HfTeSe4 in P2/m by r2SCAN+rVV10 => formation enthalpy -0.8 eV atom⁻¹
monoclinic Si3CS8 in C2, #5 by PBEsol+D3(BJ) (remark: doubtful: it includes the strain energy of another functional's geometry) => formation enthalpy -0.4 eV atom⁻¹
trigonal Rb2NaMnH6 in P-3m1, #164 by PBEsol+SOC => largest local spin magnetic moment μ_spin 2.067 Bohr magnetons, magnitude of the largest atomic orbital magnetic moment 0.031 Bohr magnetons
ZrSnSSe3 in Cm, +0.8% biaxial strain in the (100) plane by HSE06+D3(BJ) (remark: doubtful) => calculated Eg^dir 0.607 eV
monoclinic Sn2SeSO10 in C2, #5, at p = 3 GPa by HSE06 => first-shell O bond distance (max.) 1.915 Å, (V − V0)/V0 -4.510 %
trigonal Fe2Al3 in P-3m1, #164 by MACE-MPA-0 (machine-learned potential) (remark: not the ground state) => VRH shear modulus G 49.93 GPa, Young's modulus (Voigt–Reuss–Hill average) 130.6 GPa, elastic modulus C11 180.2 GPa, elastic modulus C12 102.3 GPa, elastic modulus C13 50.54 GPa, elastic modulus C33 253.7 GPa
Zr2MnFeIr2Al2 in P-4m2 by r2SCAN+rVV10 (remark: doubtful) => VRH shear modulus G 61.94 GPa, Young's modulus (Voigt–Reuss–Hill average) 166.0 GPa, elastic modulus C11 281.0 GPa, elastic modulus C12 86.49 GPa, elastic modulus C13 153.5 GPa, elastic modulus C33 210.8 GPa
Ta4RhFe3 in P4/mmm by HSE06 => calculated band gap Eg 0.0 eV